First-principles data

polar orthorhombic (Pca21) Hf0.75Zr0.25O2, stress-free, one quasi-random Hf24Zr8O64 cell, uniform polarization reversal through the tetragonal structure; r2SCAN meta-GGA (remark: the same calculation in r2SCAN+rVV10 missed its lab check; real films switch at far lower fields); intrinsic Ec from the steepest slope of the path (forward) 17.0 MV/cm; intrinsic coercive field from max. dE/dP along the path, backward switching 16.7 MV/cm
reaction Ti(CH3CH(CH2)CH3)I3* → Ti(CH3C(CH2)CH3)I3* + H* on Al-terminated γ-TiAl(110); rev-vdW-DF2 (remark: this method puts whole depositions too far uphill); reaction energy for separately adsorbed reactants and products 0.16 eV
isolated system of one neutral gallium atom and one neutral rhodium atom, lowest electronic state found, classical scattering by the repulsive part of the potential, by centre-of-mass energy; scalar-relativistic MP2 (remark: not checked against measurements; far from CCSD(T), as second order isn't enough); MTCS at 100 eV 4.22 Å²; MTCS at 300 eV 2.70 Å²
Ti (P63/mmc), in shear on (0001) along [1-100], other stresses relaxed; RPBE (remark: in r2SCAN the structure is unstable, or nearly so, even before it's strained; sensitive to the electronic smearing); Cauchy shear stress τ under 1.4% shear deformation 0.63 GPa; Cauchy shear stress τ under 3.5% shear deformation 1.57 GPa; Cauchy shear stress τ under 7% shear deformation 3.01 GPa; Cauchy shear stress τ under 10.5% shear deformation 4.19 GPa; Cauchy shear stress τ under 14% shear deformation 5.06 GPa; Cauchy shear stress τ under 17.5% shear deformation 5.45 GPa
tetragonal strontium titanate, Ti vacancy (V_Ti), charge -3, spin 1/2, about C1 symmetry; DD-PBE0 on HSE06 geometries (remark: this charge is never the stable one; some of the distortion may be the host's own); sum of O atomic spin populations 1.05 electrons; sum of Sr atomic spin populations -0.01 electrons; sum of Ti atomic spin populations -0.04 electrons
unsupported 5-cation-layer Hf0.5Zr0.5O2 (111) slab cleaved from the monoclinic P21/c phase, Hf and Zr in alternate planes, with 6 H2O taken up on each face per 49 Å² cell; one-shot HSE06 on r2SCAN+rVV10 orbitals and geometries (remark: this method missed its lab check; some molecules are loosely bound and turn easily; sensitive to the arrangement of H; the k-mesh can miss a band edge); ionisation energy from the bulk band edge (face with the higher vacuum level) 6.87 eV; ionisation energy from the bulk band edge (face with the lower vacuum level) 6.83 eV
amorphous oxide of Ga and Zn in the atomic ratio 1:1, O atom (neighbours Ga at 1.83 Å (which has 4 O), Ga at 1.87 Å (3 O), Zn at 2.04 Å (4 O); 3.02 Å from the defect) at an O vacancy (charge +1; the missing O was bonded to 3 Ga; nearest metals Ga at 1.9 Å, Ga at 2.3 Å, Zn at 2.8 Å, Ga at 3.0 Å and Zn at 3.4 Å); LAK on r2SCAN geometries (remark: a learned potential made the glass; this form is never the stable one in HSE06); integrated s spin density within the atom's PAW sphere 0.009 electrons; atomic p spin population (PAW sphere) 0.053 electrons
rock-salt titanium nitride (#225), Ti-vacancy-assisted migration of Ti-site Cu, path: the lowest for long-range travel; RPBE (remark: a rival form or path lies close; not checked against measurements); volume of migration, defined as +∂Em/∂p 7.2 Å3; dE_m/dε for in-plane biaxial strain, (001) plane (ε > 0 in tension, min. over orientations) -187 meV/%; biaxial strain sensitivity of the activation energy for migration, (001) plane, tension positive, signed maximum over orientations -170 meV/%; lowest (signed) strain coefficient of the migration energy among orientations, under uniaxial tension along [100] -83 meV/%; largest (most positive) strain coefficient of the migration energy among orientations, under uniaxial tension along [100] -69 meV/%
bare Ir(111), O atom (bonded to N, and to Ir of the surface) of intact adsorbed N2O, coverage 0.98 per nm²; RPBE ΔSCF on r2SCAN+rVV10 geometries (remark: not checked against measurements; at best metastable, as a reacted form is lower); O 1s CLS vs. N-bonded O in gas-phase N2O (WF of the adsorbate-free surface added) -5.85 eV
gas-phase ion-pair formation e⁻ + ZnCl(dmp) → ZnCl⁻ + dmp⁺ (rearranged) + e⁻, dmp: 3-dimethylaminopropyl; PBE0-D3(BJ)//ωB97X-D3(BJ) (remark: not checked against measurements); thermodynamic threshold energy at 0 K 6.42 eV
additional O atom in a-TiSi, mean over cells, no tunneling; PBEsol + harmonic transition-state theory on rescaled r2SCAN geometries and vibrations (remark: not checked against measurements; a site's energy may be too low, if the glass itself settled; a most stable site has a host atom moved to another place, and a lower one may have been missed; for H in metallic glasses such barriers are mostly above the measured ones; a learned potential made the glass; may be off by several orders of magnitude); log10 of the diffusion coefficient in m²/s at 25 °C -39.7; log10 of the diffusion coefficient in m²/s at 100 °C -33.1; log10 of the diffusion coefficient in m²/s at 400 °C -21.3
model SiOCH: methylated a-SiO2, 2.8 Si-CH3 nm⁻², 1.4 OH nm⁻², reaction [C2H3O2]* + CoCp2 → C5H5* + [C2H3O2]Co(C5H5) (CoCp2 = bis(cyclopentadienyl)cobalt) at a full inhibitor layer of acetic acid (bound by AcOH + OH* → C2H3O2* + H2O; 0.7 per nm²), 1.45 nm² cell; r2SCAN+rVV10 (remark: not checked against measurements; one patch of a glass that a learned potential made; the slab may have a lower form); ΔEr for non-interacting reactants going to non-interacting products 1.46 eV
thermal ALD, film: NiSi, starting surface: NiSi(111), mixed Ni/Si termination, pulse sequence: Ni(CH2CHCH2)2, SiH2Cl2, doses: 10 Pa for 2 s then 100 Pa for 10 s, with 5 s purges; a mean-field microkinetic model on rev-vdW-DF2 (worse than guessing on published processes) (remark: this model missed its lab check; growth from the precursor alone may be false; the model has no sink for the precursor's carbon, so any that stays limits growth; no growth of NiSi, with solid C favoured; that may be false, as this functional puts deposition too far uphill; not yet steady); net areal density of Ni atoms added per cycle at 200 °C 0.022 atoms/nm²; net areal density of Si atoms added per cycle at 200 °C 0.011 atoms/nm²
substitutional Cl on the Al site at the RuAl(110)/Ti(0001) coincidence interface, areal solute density 1/1.26 nm⁻², commensurate 10:18 surface cells, θ = 5.3°, ε(Ti) = -2.2%, -4.2%; DFT (PBEsol) (remark: the same calculation in r2SCAN missed its lab check; an idealized interface, with no sites tried inside the Ti; the conductor would break within itself first); effect of solute on work of separation, per solute atom, Rice-Wang (positive = cohesion-enhancing, negative = embrittling), RuAl-side fracture surface carrying the solute -1.87 eV
Cl-for-Si substitution at the (112)[1-10] symmetric tilt grain boundary in MoSi2 with the C11b structure, one solute atom per 0.82 nm²; RPBE (remark: not checked against measurements); Rice-Wang embrittlement energy per solute atom, signed negative for embrittlers and positive for cohesion enhancers, solute at its lowest-energy site on either fracture surface -3.96 eV
polar Pca2_1 Hf0.5Zr0.5O2(001) slab between the (110) faces of two molybdenum electrodes shorted together, 8 cation planes thick, ordered alloy, bcc Mo strained to fit the film, abrupt single-domain model, polarization counted from cubic fluorite, polarized from bottom to top, with one O vacancy between cation planes 6 and 7 from the bottom, on a site that is threefold in the bulk, one per 79 Å², neutral cell, planes counted from the interface that the polarization points away from; r2SCAN+rVV10 (remark: not checked against measurements); DOS at the Fermi level in cation layer 1 0.097 per eV per cation; DOS at the Fermi level in cation layer 2 0.0058 per eV per cation; DOS at the Fermi level in cation layer 3 0.00037 per eV per cation; DOS at the Fermi level in cation layer 4 0.00069 per eV per cation; DOS at the Fermi level in cation layer 5 0.012 per eV per cation; DOS at the Fermi level in cation layer 6 0.12 per eV per cation